DFT results

Zn6SSe2Te3 in Pmm2; DFT-LDA; theoretical band-gap energy 0.80 eV
beta-Mn2V2O7 in C2/m, -2.4% biaxial strain parallel to (001), zero out-of-plane strain; PET-OMat-S (machine-learned potential); lowest ω_opt(Γ) (< 0 if imaginary) 91.88 cm^-1
Ta2MnPd9 in I4/mmm, -2.4% uniaxial strain along [100]; r2SCAN+rVV10 (remark: not the ground state); magnetization M 0.42 μB per atom
CaMgPH in R-3m; HSE06 hybrid DFT; theoretical band-gap energy 2.02 eV
C8H6N2O2Se4 in P-1, +0.8% isotropic strain within the (100) plane; HSE06+D3(BJ) (remark: doubtful); conduction-band effective mass 0.77 m_e
vacancy-ordered double perovskite Rb2PtCl6 in Fm-3m, +1% biaxial strain in the (001) plane, other dimensions held; r2SCAN meta-GGA; average nearest-neighbor distance 2.607 Å; minimum distance from Pt to its nearest neighbors 2.336 Å; largest Pt–ligand distance in the first coordination shell 2.337 Å
La2Hg6SiGe in Amm2, lattice parameters set to La2Zn6SiGe values; r2SCAN meta-GGA; DOS near EF (about ±0.2 eV) 0.218 states/eV per atom
ordered YTe0.5S0.5 in R3m; DFT (PBEsol); aggregate compressional wave velocity VP 5.069 km/s; shear sound speed (polycrystalline) 2.927 km/s; elastic Debye temperature θD 335.6 K
NbFe4Rh in F-43m, spin arrangement: tetrahedral; DFT-LDA; magnetization M 0.00 μB per atom
CaYZn2Ga2 in P-3m1; r2SCAN-L; theoretical band-gap energy 0.00 eV
MnAl in P4/mmm, -2.25% strain applied along the [001] axis; r2SCAN meta-GGA; magnetization M 1.32 μB per atom
SrGeS2 in P4/mmm; GAM; conduction-band effective mass 0.21 m_e